| Crystal | Case | Method | Remark | Areal number density of film Ba to electrode Pt contacts [per nm²] | Minimum d(Ba–Pt) across the interface (film Ba, electrode Pt) [Å] | Mean contact distance between the film's barium and the electrode's platinum atoms [Å] |
|---|---|---|---|---|---|---|
| metal-ferroelectric-metal stack of (001)-oriented P4mm PbTiO3 and Pt(001) electrodes at zero bias | 17 cation planes thick, ending in PbO, fcc Pt strained to fit the film, single domain, with Ba in place of all the outermost cations at its top interface, polarized toward the top interface, at the interface that the polarization points toward | r²SCAN+rVV10 | not checked against measurements | 33.2 | 3.01 | 3.84 |